Calculations on Al on Be's site in BeCdSi2P4 [I-4] with HSE06 yield a (0/1+) level relative to the valence band maximum of 2.02 eV and a (0/1+) level's depth below the conduction band minimum of 0.04 eV.
Calculations on a vanadium dopant on a Hf site in SnHfSi2O7 [C2] with HSE06 (remark: further charges may be stable) yield a (1-/1+) level relative to the valence band maximum of 0.64 eV, a (1-/1+) level's depth below the conduction band minimum of 3.53 eV, a (2-/1-) level relative to the valence band maximum of 2.29 eV, a (2-/1-) level's depth below the conduction band minimum of 1.87 eV, a (3-/2-) level relative to the valence band maximum of 3.59 eV and a (3-/2-) level's depth below the conduction band minimum of 0.57 eV.
Calculations on Ca vacancy in CaZn2Sb2 [P-3m1] with HSE06 yield a (1-/0) level relative to the valence band maximum of 0.00 eV, a (1-/0) level's depth below the conduction band minimum of 0.50 eV, a (2-/1-) level relative to the valence band maximum of 0.04 eV and a (2-/1-) level's depth below the conduction band minimum of 0.47 eV.
Calculations on Cd vacancy in CdInPSe [R3m] with HSE06 (remark: further charges may be stable) yield a (1-/2+) level relative to the valence band maximum of 0.27 eV, a (1-/2+) level's depth below the conduction band minimum of 1.09 eV, a (2-/1-) level relative to the valence band maximum of 0.90 eV and a (2-/1-) level's depth below the conduction band minimum of 0.47 eV.